{"compound": "the reaction Ni(EtCp)2* → Ni(EtCp)* + (EtCp)* on Ni/Si-terminated NiSi(111) precovered with 3.9 CH3 per nm²", "system": "1.54 nm² cell", "method": "rev-vdW-DF2", "remark": "a lower path may have been missed; DFT didn't follow the whole path", "length of the breaking Ni-C bond in the transition state [Å]": 2.27, "ν‡ (magnitude of the imaginary frequency, fixed slab) [1/cm]": 34, "net Bader charge on the adsorbate in the activated complex [e]": -1.56, "ΔE_ZPE‡ for the forward reaction [eV]": -0.06}
{"compound": "Ni(CH2CHCH)* → Ni* + CH2CHCH* step on a NiAl(110) surface terminated by both Al and Ni and precovered with 6.4 Al(CH3) per nm²", "system": "periodic surface cell of 0.94 square nanometres", "method": "rev-vdW-DF2", "remark": "the layer rearranges into a higher form than its reference, and a lower one may exist", "length of the breaking Ni-C bond in the transition state [Å]": 3.19, "ν‡ (magnitude of the imaginary frequency, fixed slab) [1/cm]": 38, "net Bader charge on the adsorbate in the activated complex [e]": -2.33, "ΔE_ZPE‡ for the forward reaction [eV]": -0.01}